Calculated properties

subsurface interstitial F under the Al-terminated θ-CuAl2(001) surface, 1.4 F atoms/nm², most stable site up to 2.15 Å deep by rev-vdW-DF2 -> vibrational wavenumber of F in the frozen host (lowest of its three modes) 202 cm⁻¹, middle of three vibrational eigenfrequencies with only the F atom free to move 209 cm⁻¹, highest of the three vibrational frequencies of F (host atoms fixed) 463 cm⁻¹
interstitial F in the subsurface region of the Ni-terminated δ-Ni2Si (100) surface, cell axes ordered b < a < c, 9.6 atoms/nm² of F (5 per cell), weakest-bound adatom at its most stable site no deeper than 2.15 Å, remaining adatoms on the surface by rev-vdW-DF2 (remark: the layer reconstructs the surface, and other reconstructions may be lower; a whole plane shifted sideways, so it may depend on the slab's size) -> vibrational wavenumber of F in the frozen host (lowest of its three modes) 136 cm⁻¹, middle of three vibrational eigenfrequencies with only the F atom free to move 182 cm⁻¹, highest of the three vibrational frequencies of F (host atoms fixed) 345 cm⁻¹